Computed values

## Cs2AgBiIBr5 (space group No. 107), 6 GPa
PBEsol results
a-axis lattice constant: 7.536 angstrom
unit-cell parameter c: 10.96 angstrom
calculated density: 5.919 g/cm3
mean nearest-neighbour distance: 2.855 angstrom
min. Br–1NN distance: 2.568 angstrom
longest Br bond length in the first coordination shell: 2.749 angstrom

## LaYAl2O6 (space group R32)
r²SCAN results
a-axis lattice constant: 5.317 angstrom
unit-cell parameter c: 12.90 angstrom
calculated density: 5.959 g/cm3
mean nearest-neighbour distance: 1.988 angstrom
min. Al–1NN distance: 1.888 angstrom
longest Al bond length in the first coordination shell: 1.910 angstrom

## Bi2MoO6 (space group No. 64), 4 GPa
PBEsol results
a-axis lattice constant: 5.314 angstrom
cell length b: 16.09 angstrom
unit-cell parameter c: 5.375 angstrom
calculated density: 8.817 g/cm3
mean nearest-neighbour distance: 2.048 angstrom
min. Mo–1NN distance: 1.867 angstrom
experiment: Bi2MoO6 (koechlinite, Pca21) at ambient pressure: density 8.281 g/cm³ (X-ray density)

## CuSiP2 (space group No. 122)
PBE results
a-axis lattice constant: 5.317 angstrom
unit-cell parameter c: 10.33 angstrom
calculated density: 3.494 g/cm3
mean nearest-neighbour distance: 2.280 angstrom
min. Si–1NN distance: 2.280 angstrom
longest Si bond length in the first coordination shell: 2.280 angstrom

## CaIrS2O (space group No. 63), 7.5 GPa
r²SCAN results
a-axis lattice constant: 3.564 angstrom
cell length b: 10.82 angstrom
unit-cell parameter c: 7.888 angstrom
calculated density: 6.823 g/cm3
mean nearest-neighbour distance: 2.239 angstrom
min. Ir–1NN distance: 2.143 angstrom

## MgCuO2 (space group No. 99)
rev-vdW-DF2 results
a-axis lattice constant: 3.903 angstrom
unit-cell parameter c: 10.32 angstrom
calculated density: 3.796 g/cm3
mean nearest-neighbour distance: 1.962 angstrom
min. O–1NN distance: 1.954 angstrom
longest O bond length in the first coordination shell: 1.968 angstrom

## KMgYN2 (space group P-4m2), at 3 GPa
PBEsol results
a-axis lattice constant: 4.053 angstrom
unit-cell parameter c: 6.027 angstrom
calculated density: 3.024 g/cm3
mean nearest-neighbour distance: 2.358 angstrom
min. Mg–1NN distance: 2.214 angstrom
longest Mg bond length in the first coordination shell: 2.214 angstrom

## PtPdGe2 (space group No. 31)
PBE results
a-axis lattice constant: 3.688 angstrom
cell length b: 5.813 angstrom
unit-cell parameter c: 6.234 angstrom
calculated density: 11.10 g/cm3
mean nearest-neighbour distance: 2.512 angstrom
min. Pd–1NN distance: 2.506 angstrom

## γ-Sn3N4, 9 GPa
r²SCAN results
a-axis lattice constant: 8.916 angstrom
calculated density: 7.724 g/cm3
mean nearest-neighbour distance: 2.089 angstrom
min. N–1NN distance: 2.063 angstrom
longest N bond length in the first coordination shell: 2.155 angstrom
change in cell volume: -4.239 %
experiment: Sn3N4 (γ, spinel, Fd-3m) at ambient pressure: a = 9.037 Å, density 7.42 g/cm³

## VI2 (space group No. 164)
PBE+D3(BJ) results
a-axis lattice constant: 4.046 angstrom
unit-cell parameter c: 6.494 angstrom
calculated density: 5.498 g/cm3
mean nearest-neighbour distance: 2.813 angstrom
experiment: a = 4.06, c = 6.75 Å (CdI2 type, 298 K), density 5000 kg/m³ (hexagonal)

## MnC2O6 (space group P21/c), -1.2% biaxial strain in the (001) plane
r2SCAN+D3(BJ) results
a-axis lattice constant: 4.650 angstrom
cell length b: 6.632 angstrom
unit-cell parameter c: 7.789 angstrom
calculated density: 2.454 g/cm3
mean nearest-neighbour distance: 1.351 angstrom
min. O–1NN distance: 1.267 angstrom

## rutile SnO2
PBE results
a-axis lattice constant: 4.828 angstrom
unit-cell parameter c: 3.238 angstrom
calculated density: 6.632 g/cm3
mean nearest-neighbour distance: 2.089 angstrom
experiment: a = 4.74 Å, density 7 g/cm³ (cassiterite, synthetic)